compound  symmetry  method  remark  highest optical phonon frequency at Γ [cm^-1]
ZrCoNiZn  F4̄3m, cubic  HSE06  without LO-TO splitting  233